DFT results

Calculations on aqueous [Au(C2H7NO)(H2O)]⁺ (linear, singlet, ligand bound by 1 amine N, protonated at alcohol O; ligand, in any protonation state: ethanolamine) with B3LYP-D4/C-PCM with 12 explicit outer waters yield a mean length of the Au–N bonds to the ligand's amine donors of 2.048 Å, a mean bond length ⟨Au–Ow⟩ of 2.070 Å, a number of H-bonds donated to outer-shell waters of 4 and a nHB accepted from outer-shell waters of 2.